DFT results

Crystal, Symmetry, Case, Functional, Computed electronic band gap Eg with SOC included [eV]
CaSe₀.₇₅Mo₀.₂₅O₄, I4₁/a, randomly mixed alloy, HSE06 hybrid DFT, 5.34